{"formula": "BiSb5Se4S2Te3", "sg": "P1", "xc": "B3LYP", "remark": "doubtful: it includes the strain energy of another functional's geometry", "mixing enthalpy with respect to P-1 Bi6Se4S2Te3 and P-1 Sb6Se4S2Te3 [meV/atom]": 2.458}
{"formula": "Heusler SnPd2Dy", "xc": "PBEsol", "magnetization M [Bohr magnetons per atom]": 1.20}
{"formula": "PdLa3(100)", "sg": "Pnma", "case": "film 7.2 angstroms in thickness", "xc": "HISS", "density of states N(E) averaged over approximately E_F ± 0.2 eV [states/eV per atom]": 0.989}
{"formula": "BiAu2Mg(110)", "sg": "P4/mmm", "case": "film 7.3 angstroms in thickness", "xc": "HSE12s", "remark": "doubtful: it includes the strain energy of another functional's geometry", "surface energy [J/m²]": 0.55}
{"formula": "PtNi2Cu5", "sg": "I4/mmm", "xc": "LDA", "remark": "doubtful: it includes the strain energy of another functional's geometry", "enthalpy of formation [eV atom⁻¹]": -0.01}
{"formula": "Cr7MnW4Ge2Si2", "sg": "Fmm2", "xc": "r2SCAN", "enthalpy of formation [eV atom⁻¹]": 0.08}
{"formula": "wurtzite InN", "sg": "P6_3mc", "case": "Na replacing In (Na(In)), site fraction 1/24", "xc": "r2SCAN", "substitution energy E_sub [eV]": 3.54}
{"formula": "InZnHfSc", "sg": "P4mm", "xc": "PBEsol", "atomic volume [A^3/atom]": 19.3}
{"formula": "Li2O(100)", "sg": "P4_2/mnm", "case": "film 10.7 angstroms in thickness", "xc": "HISS", "electron affinity χ [eV]": 0.74}
{"formula": "Cu5Sc", "sg": "P6/mmm", "case": "Zn replacing Cu (Zn(Cu)) (6-fold site), site fraction 1/30", "xc": "PBEsol", "substitution energy E_sub [eV]": -0.16}
{"formula": "Ge2Si5", "sg": "C2/m", "xc": "LDA", "remark": "doubtful: it includes the strain energy of another functional's geometry", "enthalpy of formation [eV atom⁻¹]": 0.01}
{"formula": "Ta2HfC2", "sg": "Immm", "case": "neutral Ta vacancy (V(Ta)), 35-site supercell", "xc": "LDA", "density of states N(E) averaged over approximately E_F ± 0.4 eV [states/eV per atom]": 0.356}